compound & space group & case & method & remark & result \\
\hline
(010)-oriented BaPt$_{2}$AsSb surface & No. 11 & t$_{film}$ = 6.9 Å & MVS & doubtful: the cell's symmetry or starting geometry may have kept it from a lower structure & electron work function 3.59 eV \\
(11$\bar{2}$0)-oriented MgAcReO$_{6}$ surface & No. 149 & t$_{film}$ = 7.9 Å & HSE & - & computed minimum direct band gap 2.243 eV \\
TiNb$_{10}$ & No. 12 & - & r²SCAN & - & DOS near E$_{F}$ (about ±0.4 eV) 1.409 states/eV per atom \\
LaBi$_{3}$Fe$_{4}$O$_{12}$ & No. 6 & neutral antisite Fe on the Bi sublattice (Fe$_{\mathrm{Bi}}$) (site 2 of 3), 40-atom supercell & r²SCAN & - & average outward relaxation of the first-neighbor shell around the defect -0.100 Å; displacement d$_{max}$ of the most displaced host atom 0.435 Å \\